Relaxed structures from a DFT study of O2 adsorbed on fluorinated anatase TiO2(001), with 4.7 terminal F per nm²

They can include metastable forms and reference structures, such as a clean host or a free molecule. Learned potentials proposed many of the starting structures, and made any amorphous part.

A slab (F12O68Ti36, net moment 2 μB), relaxed in r2SCAN+rVV10 with the first 57 atoms held:
116
Lattice="11.3252 0 0 0 11.3252 0 0 0 27" pbc="T T F"
F 3.768 4.335 5.008
F 7.544 4.325 5
F 11.319 4.337 5.009
F 3.769 6.906 5.009
F 7.546 6.896 5.016
F 11.319 6.907 5.008
O 3.77 1.609 5.82
O 7.545 1.607 5.821
O 11.318 1.609 5.819
O 3.769 9.633 5.819
O 7.543 9.63 5.817
O 11.322 9.633 5.818
Ti 3.769 3.296 6.407
Ti 7.545 3.295 6.405
Ti 11.319 3.296 6.407
Ti 3.769 7.946 6.407
Ti 7.545 7.944 6.408
Ti 11.32 7.946 6.406
Ti 3.769 11.283 6.59
Ti 7.544 11.28 6.59
Ti 11.319 11.283 6.589
O 1.882 3.5 6.858
O 5.658 3.503 6.857
O 9.432 3.503 6.857
O 1.882 7.74 6.858
O 5.657 7.74 6.858
O 9.433 7.743 6.859
O 1.882 11.284 6.949
O 5.657 11.283 6.949
O 9.432 11.28 6.949
O 3.77 3.715 8.383
O 7.545 3.715 8.383
O 11.32 3.714 8.383
O 3.77 7.529 8.384
O 7.545 7.529 8.384
O 11.32 7.528 8.384
O 3.769 11.283 8.504
O 7.545 11.282 8.504
O 11.319 11.285 8.504
Ti 1.884 3.74 8.813
Ti 5.659 3.74 8.813
Ti 9.433 3.74 8.813
Ti 1.882 7.504 8.814
Ti 5.657 7.505 8.814
Ti 9.433 7.505 8.814
Ti 1.882 11.285 8.899
Ti 5.657 11.286 8.899
Ti 9.432 11.286 8.899
O 1.883 5.622 9.229
O 5.657 5.622 9.229
O 9.433 5.622 9.229
O 1.882 1.847 9.27
O 5.657 1.847 9.27
O 9.431 1.847 9.27
O 1.881 9.396 9.271
O 5.657 9.396 9.271
O 9.433 9.396 9.272
O 1.883 3.742 10.803
O 5.658 3.743 10.803
O 9.433 3.742 10.803
O 1.881 7.501 10.848
O 5.657 7.501 10.848
O 9.434 7.501 10.848
O 1.885 11.286 10.857
O 5.657 11.287 10.856
O 9.43 11.287 10.857
Ti 1.883 1.866 11.198
Ti 5.657 1.867 11.197
Ti 9.431 1.866 11.199
Ti 1.882 5.625 11.264
Ti 5.657 5.626 11.264
Ti 9.433 5.625 11.264
Ti 1.882 9.372 11.285
Ti 5.657 9.373 11.285
Ti 9.432 9.372 11.285
O 3.77 1.868 11.594
O 7.544 1.868 11.594
O 11.32 1.864 11.591
O 3.77 5.599 11.692
O 7.545 5.599 11.692
O 11.32 5.597 11.692
O 3.77 9.4 11.715
O 7.545 9.4 11.715
O 11.32 9.405 11.714
O 1.883 1.875 13.149
O 5.657 1.87 13.146
O 9.432 1.875 13.149
O 1.882 5.4 13.216
O 5.657 5.399 13.215
O 9.433 5.399 13.216
O 1.881 9.601 13.244
O 5.657 9.612 13.244
O 9.433 9.601 13.245
Ti 3.772 1.864 13.508
Ti 7.542 1.865 13.508
Ti 11.32 1.862 13.503
Ti 3.77 5.199 13.668
Ti 7.545 5.199 13.668
Ti 11.32 5.196 13.669
Ti 3.768 9.832 13.693
Ti 7.546 9.832 13.693
Ti 11.32 9.832 13.693
O 3.759 0.201 14.252
O 7.555 0.201 14.252
O 11.32 0.203 14.255
O 3.768 3.52 14.275
O 7.546 3.52 14.275
O 11.32 3.516 14.275
F 3.769 6.268 15.045
F 7.546 6.268 15.045
F 11.32 6.262 15.049
F 3.774 8.838 15.125
F 7.54 8.839 15.125
F 11.32 8.833 15.121
O 5.657 1.647 16.225
O 5.658 0.567 16.76

A slab (F12O68Ti36, net moment 2 μB), relaxed in r2SCAN+rVV10 with the first 57 atoms held:
116
Lattice="11.3252 0 0 0 11.3252 0 0 0 27" pbc="T T F"
F 3.768 4.335 5.008
F 7.544 4.325 5
F 11.319 4.337 5.009
F 3.769 6.906 5.009
F 7.546 6.896 5.016
F 11.319 6.907 5.008
O 3.77 1.609 5.82
O 7.545 1.607 5.821
O 11.318 1.609 5.819
O 3.769 9.633 5.819
O 7.543 9.63 5.817
O 11.322 9.633 5.818
Ti 3.769 3.296 6.407
Ti 7.545 3.295 6.405
Ti 11.319 3.296 6.407
Ti 3.769 7.946 6.407
Ti 7.545 7.944 6.408
Ti 11.32 7.946 6.406
Ti 3.769 11.283 6.59
Ti 7.544 11.28 6.59
Ti 11.319 11.283 6.589
O 1.882 3.5 6.858
O 5.658 3.503 6.857
O 9.432 3.503 6.857
O 1.882 7.74 6.858
O 5.657 7.74 6.858
O 9.433 7.743 6.859
O 1.882 11.284 6.949
O 5.657 11.283 6.949
O 9.432 11.28 6.949
O 3.77 3.715 8.383
O 7.545 3.715 8.383
O 11.32 3.714 8.383
O 3.77 7.529 8.384
O 7.545 7.529 8.384
O 11.32 7.528 8.384
O 3.769 11.283 8.504
O 7.545 11.282 8.504
O 11.319 11.285 8.504
Ti 1.884 3.74 8.813
Ti 5.659 3.74 8.813
Ti 9.433 3.74 8.813
Ti 1.882 7.504 8.814
Ti 5.657 7.505 8.814
Ti 9.433 7.505 8.814
Ti 1.882 11.285 8.899
Ti 5.657 11.286 8.899
Ti 9.432 11.286 8.899
O 1.883 5.622 9.229
O 5.657 5.622 9.229
O 9.433 5.622 9.229
O 1.882 1.847 9.27
O 5.657 1.847 9.27
O 9.431 1.847 9.27
O 1.881 9.396 9.271
O 5.657 9.396 9.271
O 9.433 9.396 9.272
O 1.882 3.743 10.803
O 5.657 3.742 10.803
O 9.432 3.742 10.803
O 1.882 7.501 10.848
O 5.659 7.501 10.848
O 9.431 7.501 10.848
O 1.882 11.287 10.856
O 5.655 11.287 10.857
O 9.434 11.287 10.857
Ti 1.882 1.867 11.196
Ti 5.656 1.867 11.199
Ti 9.433 1.866 11.199
Ti 1.882 5.626 11.265
Ti 5.658 5.625 11.264
Ti 9.432 5.625 11.264
Ti 1.882 9.373 11.285
Ti 5.657 9.372 11.285
Ti 9.432 9.372 11.285
O 3.769 1.868 11.594
O 7.544 1.864 11.592
O 11.32 1.867 11.594
O 3.77 5.599 11.692
O 7.545 5.597 11.692
O 11.32 5.599 11.692
O 3.769 9.4 11.715
O 7.545 9.405 11.714
O 11.32 9.4 11.715
O 1.882 1.87 13.146
O 5.656 1.876 13.149
O 9.433 1.876 13.149
O 1.882 5.399 13.216
O 5.658 5.399 13.216
O 9.432 5.399 13.216
O 1.882 9.612 13.244
O 5.658 9.602 13.244
O 9.431 9.601 13.245
Ti 3.767 1.865 13.508
Ti 7.544 1.863 13.503
Ti 11.322 1.865 13.507
Ti 3.77 5.199 13.668
Ti 7.545 5.196 13.669
Ti 11.319 5.199 13.668
Ti 3.771 9.832 13.693
Ti 7.545 9.833 13.693
Ti 11.318 9.831 13.693
O 3.78 0.201 14.252
O 7.545 0.203 14.255
O 11.309 0.201 14.252
O 3.771 3.52 14.275
O 7.545 3.517 14.276
O 11.319 3.52 14.275
F 3.771 6.269 15.044
F 7.545 6.263 15.048
F 11.319 6.269 15.045
F 0 8.84 15.126
F 3.764 8.84 15.126
F 7.544 8.834 15.121
O 1.878 1.633 16.228
O 1.88 0.549 16.754

A slab (F12O68Ti36, net moment 2 μB), relaxed in r2SCAN+rVV10 with the first 57 atoms held:
116
Lattice="11.3252 0 0 0 11.3252 0 0 0 27" pbc="T T F"
F 3.768 4.335 5.008
F 7.544 4.325 5
F 11.319 4.337 5.009
F 3.769 6.906 5.009
F 7.546 6.896 5.016
F 11.319 6.907 5.008
O 3.77 1.609 5.82
O 7.545 1.607 5.821
O 11.318 1.609 5.819
O 3.769 9.633 5.819
O 7.543 9.63 5.817
O 11.322 9.633 5.818
Ti 3.769 3.296 6.407
Ti 7.545 3.295 6.405
Ti 11.319 3.296 6.407
Ti 3.769 7.946 6.407
Ti 7.545 7.944 6.408
Ti 11.32 7.946 6.406
Ti 3.769 11.283 6.59
Ti 7.544 11.28 6.59
Ti 11.319 11.283 6.589
O 1.882 3.5 6.858
O 5.658 3.503 6.857
O 9.432 3.503 6.857
O 1.882 7.74 6.858
O 5.657 7.74 6.858
O 9.433 7.743 6.859
O 1.882 11.284 6.949
O 5.657 11.283 6.949
O 9.432 11.28 6.949
O 3.77 3.715 8.383
O 7.545 3.715 8.383
O 11.32 3.714 8.383
O 3.77 7.529 8.384
O 7.545 7.529 8.384
O 11.32 7.528 8.384
O 3.769 11.283 8.504
O 7.545 11.282 8.504
O 11.319 11.285 8.504
Ti 1.884 3.74 8.813
Ti 5.659 3.74 8.813
Ti 9.433 3.74 8.813
Ti 1.882 7.504 8.814
Ti 5.657 7.505 8.814
Ti 9.433 7.505 8.814
Ti 1.882 11.285 8.899
Ti 5.657 11.286 8.899
Ti 9.432 11.286 8.899
O 1.883 5.622 9.229
O 5.657 5.622 9.229
O 9.433 5.622 9.229
O 1.882 1.847 9.27
O 5.657 1.847 9.27
O 9.431 1.847 9.27
O 1.881 9.396 9.271
O 5.657 9.396 9.271
O 9.433 9.396 9.272
O 1.88 3.742 10.804
O 5.659 3.742 10.803
O 9.433 3.742 10.804
O 1.885 7.501 10.847
O 5.654 7.501 10.848
O 9.432 7.501 10.848
O 1.88 11.287 10.856
O 5.66 11.287 10.857
O 9.432 11.287 10.857
Ti 1.881 1.866 11.198
Ti 5.659 1.867 11.199
Ti 9.432 1.866 11.199
Ti 1.883 5.626 11.264
Ti 5.657 5.626 11.264
Ti 9.432 5.626 11.264
Ti 1.882 9.373 11.284
Ti 5.656 9.372 11.284
Ti 9.432 9.372 11.284
O 3.77 1.864 11.591
O 7.546 1.866 11.596
O 11.319 1.864 11.596
O 3.77 5.594 11.691
O 7.544 5.6 11.69
O 11.321 5.601 11.69
O 3.769 9.406 11.712
O 7.544 9.399 11.712
O 11.32 9.4 11.713
O 1.883 1.871 13.149
O 5.657 1.875 13.149
O 9.433 1.872 13.155
O 1.884 5.411 13.216
O 5.656 5.407 13.216
O 9.432 5.404 13.215
O 1.883 9.602 13.243
O 5.655 9.597 13.243
O 9.432 9.605 13.243
Ti 3.77 1.862 13.503
Ti 7.546 1.862 13.509
Ti 11.32 1.862 13.508
Ti 3.77 5.199 13.669
Ti 7.544 5.203 13.667
Ti 11.321 5.205 13.666
Ti 3.769 9.832 13.692
Ti 7.543 9.826 13.69
Ti 11.32 9.828 13.69
O 7.534 0.195 14.245
O 0 0.197 14.251
O 3.772 0.202 14.255
O 0.005 3.525 14.263
O 3.768 3.518 14.272
O 7.539 3.523 14.268
F 3.772 6.26 15.052
F 7.547 6.262 15.052
F 11.317 6.262 15.054
F 3.768 8.832 15.119
F 7.546 8.832 15.122
F 11.319 8.831 15.12
O 8.832 1.792 16.475
O 10.033 1.897 16.478

A slab (F12O68Ti36, net moment 2 μB), relaxed in r2SCAN+rVV10 with the first 57 atoms held:
116
Lattice="11.3252 0 0 0 11.3252 0 0 0 27" pbc="T T F"
F 3.768 4.335 5.008
F 7.544 4.325 5
F 11.319 4.337 5.009
F 3.769 6.906 5.009
F 7.546 6.896 5.016
F 11.319 6.907 5.008
O 3.77 1.609 5.82
O 7.545 1.607 5.821
O 11.318 1.609 5.819
O 3.769 9.633 5.819
O 7.543 9.63 5.817
O 11.322 9.633 5.818
Ti 3.769 3.296 6.407
Ti 7.545 3.295 6.405
Ti 11.319 3.296 6.407
Ti 3.769 7.946 6.407
Ti 7.545 7.944 6.408
Ti 11.32 7.946 6.406
Ti 3.769 11.283 6.59
Ti 7.544 11.28 6.59
Ti 11.319 11.283 6.589
O 1.882 3.5 6.858
O 5.658 3.503 6.857
O 9.432 3.503 6.857
O 1.882 7.74 6.858
O 5.657 7.74 6.858
O 9.433 7.743 6.859
O 1.882 11.284 6.949
O 5.657 11.283 6.949
O 9.432 11.28 6.949
O 3.77 3.715 8.383
O 7.545 3.715 8.383
O 11.32 3.714 8.383
O 3.77 7.529 8.384
O 7.545 7.529 8.384
O 11.32 7.528 8.384
O 3.769 11.283 8.504
O 7.545 11.282 8.504
O 11.319 11.285 8.504
Ti 1.884 3.74 8.813
Ti 5.659 3.74 8.813
Ti 9.433 3.74 8.813
Ti 1.882 7.504 8.814
Ti 5.657 7.505 8.814
Ti 9.433 7.505 8.814
Ti 1.882 11.285 8.899
Ti 5.657 11.286 8.899
Ti 9.432 11.286 8.899
O 1.883 5.622 9.229
O 5.657 5.622 9.229
O 9.433 5.622 9.229
O 1.882 1.847 9.27
O 5.657 1.847 9.27
O 9.431 1.847 9.27
O 1.881 9.396 9.271
O 5.657 9.396 9.271
O 9.433 9.396 9.272
O 1.885 3.742 10.804
O 5.657 3.742 10.804
O 9.431 3.742 10.804
O 1.879 7.501 10.847
O 5.657 7.501 10.848
O 9.435 7.501 10.848
O 1.884 11.287 10.857
O 5.658 11.287 10.857
O 9.43 11.287 10.857
Ti 1.883 1.866 11.198
Ti 5.657 1.867 11.199
Ti 9.431 1.866 11.198
Ti 1.882 5.626 11.264
Ti 5.657 5.626 11.264
Ti 9.433 5.626 11.263
Ti 1.882 9.372 11.284
Ti 5.657 9.372 11.284
Ti 9.433 9.372 11.284
O 3.771 1.865 11.596
O 7.543 1.866 11.596
O 11.32 1.865 11.591
O 3.769 5.601 11.69
O 7.545 5.6 11.69
O 11.32 5.594 11.69
O 3.769 9.4 11.712
O 7.545 9.399 11.712
O 11.32 9.406 11.712
O 1.882 1.873 13.15
O 9.432 1.873 13.15
O 5.657 1.873 13.155
O 1.881 5.409 13.216
O 5.657 5.405 13.215
O 9.434 5.408 13.215
O 1.881 9.6 13.243
O 5.657 9.604 13.242
O 9.434 9.598 13.244
Ti 3.769 1.863 13.508
Ti 7.544 1.863 13.508
Ti 11.32 1.862 13.503
Ti 3.769 5.205 13.667
Ti 7.546 5.204 13.666
Ti 11.32 5.199 13.669
Ti 3.769 9.827 13.69
Ti 7.546 9.826 13.69
Ti 11.32 9.832 13.692
O 3.762 0.197 14.247
O 7.554 0.195 14.245
O 11.319 0.202 14.255
O 3.762 3.525 14.265
O 7.552 3.525 14.266
O 11.32 3.518 14.272
F 3.772 6.264 15.052
F 7.544 6.264 15.051
F 11.319 6.26 15.052
F 3.772 8.832 15.121
F 7.542 8.832 15.122
F 11.321 8.832 15.119
O 6.255 1.81 16.463
O 5.051 1.869 16.478

A slab (F12O68Ti36, net moment 2 μB), relaxed in r2SCAN+rVV10 with the first 57 atoms held:
116
Lattice="11.3252 0 0 0 11.3252 0 0 0 27" pbc="T T F"
F 3.768 4.335 5.008
F 7.544 4.325 5
F 11.319 4.337 5.009
F 3.769 6.906 5.009
F 7.546 6.896 5.016
F 11.319 6.907 5.008
O 3.77 1.609 5.82
O 7.545 1.607 5.821
O 11.318 1.609 5.819
O 3.769 9.633 5.819
O 7.543 9.63 5.817
O 11.322 9.633 5.818
Ti 3.769 3.296 6.407
Ti 7.545 3.295 6.405
Ti 11.319 3.296 6.407
Ti 3.769 7.946 6.407
Ti 7.545 7.944 6.408
Ti 11.32 7.946 6.406
Ti 3.769 11.283 6.59
Ti 7.544 11.28 6.59
Ti 11.319 11.283 6.589
O 1.882 3.5 6.858
O 5.658 3.503 6.857
O 9.432 3.503 6.857
O 1.882 7.74 6.858
O 5.657 7.74 6.858
O 9.433 7.743 6.859
O 1.882 11.284 6.949
O 5.657 11.283 6.949
O 9.432 11.28 6.949
O 3.77 3.715 8.383
O 7.545 3.715 8.383
O 11.32 3.714 8.383
O 3.77 7.529 8.384
O 7.545 7.529 8.384
O 11.32 7.528 8.384
O 3.769 11.283 8.504
O 7.545 11.282 8.504
O 11.319 11.285 8.504
Ti 1.884 3.74 8.813
Ti 5.659 3.74 8.813
Ti 9.433 3.74 8.813
Ti 1.882 7.504 8.814
Ti 5.657 7.505 8.814
Ti 9.433 7.505 8.814
Ti 1.882 11.285 8.899
Ti 5.657 11.286 8.899
Ti 9.432 11.286 8.899
O 1.883 5.622 9.229
O 5.657 5.622 9.229
O 9.433 5.622 9.229
O 1.882 1.847 9.27
O 5.657 1.847 9.27
O 9.431 1.847 9.27
O 1.881 9.396 9.271
O 5.657 9.396 9.271
O 9.433 9.396 9.272
O 1.882 3.743 10.804
O 5.658 3.742 10.803
O 9.432 3.742 10.803
O 1.883 7.501 10.848
O 5.657 7.501 10.849
O 9.433 7.501 10.849
O 1.882 11.286 10.857
O 5.657 11.287 10.856
O 9.432 11.287 10.856
Ti 1.882 1.867 11.197
Ti 5.657 1.867 11.198
Ti 9.432 1.866 11.198
Ti 1.882 5.626 11.265
Ti 5.658 5.625 11.264
Ti 9.432 5.625 11.265
Ti 1.882 9.373 11.285
Ti 5.657 9.373 11.284
Ti 9.432 9.373 11.285
O 3.77 1.865 11.591
O 7.545 1.865 11.592
O 11.32 1.865 11.592
O 3.77 5.598 11.693
O 7.545 5.599 11.692
O 11.32 5.598 11.693
O 3.769 9.402 11.715
O 7.545 9.401 11.715
O 11.32 9.401 11.716
O 1.882 1.873 13.148
O 5.657 1.872 13.148
O 9.432 1.873 13.149
O 1.883 5.4 13.218
O 5.658 5.395 13.215
O 9.432 5.394 13.215
O 1.882 9.61 13.244
O 5.657 9.614 13.242
O 9.432 9.615 13.242
Ti 3.769 1.862 13.504
Ti 7.545 1.862 13.505
Ti 11.32 1.862 13.505
Ti 3.77 5.195 13.669
Ti 7.545 5.195 13.669
Ti 11.32 5.196 13.67
Ti 3.77 9.836 13.691
Ti 7.545 9.836 13.692
Ti 11.319 9.836 13.693
O 3.769 0.204 14.259
O 7.544 0.205 14.26
O 11.321 0.205 14.26
O 3.769 3.516 14.276
O 7.544 3.515 14.277
O 11.321 3.516 14.276
F 3.777 6.261 15.049
F 7.545 6.261 15.048
F 11.312 6.262 15.047
F 3.776 8.831 15.115
F 7.544 8.829 15.114
F 11.313 8.831 15.115
O 1.887 7.494 17.052
O 2.893 7.48 17.715
